DFT results

Within harmonic transition-state theory on rev-vdW-DF2, Si2H6* dissociation to 2 SiH3* on Mo(110) pre-covered with 5.3 Cl atoms/nm² (1.12 nm² surface supercell) (remark: this method missed its lab check on clean surfaces' barriers; an adsorbate has partly split; it may split as it lands; the layer rearranges into a higher form than its reference, and a lower one may exist) is found to have a base-10 logarithm of the forward reaction rate constant in s⁻¹ at 200 °C of 8.2, a base-10 logarithm of the forward reaction rate constant in s⁻¹ at 300 °C of 9.0 and a base-10 logarithm of the forward reaction rate constant in s⁻¹ at 400 °C of 9.6.

Within harmonic transition-state theory on rev-vdW-DF2, the reaction Ru(Me-amd)2* → Ru(Me-amd)* + Me-amd* on Ru(10-15) (Me-amd: N,N'-dimethylacetamidinate) (remark: this method missed its lab check on barriers; the barrier may be too low, as DFT didn't follow the whole path; the barrier may be far too high, as the path may not begin at the reactant's lowest pose) is found to have a base-10 logarithm of the forward reaction rate constant in s⁻¹ at 200 °C of 9.8, a base-10 logarithm of the forward reaction rate constant in s⁻¹ at 300 °C of 10.4 and a base-10 logarithm of the forward reaction rate constant in s⁻¹ at 400 °C of 10.8.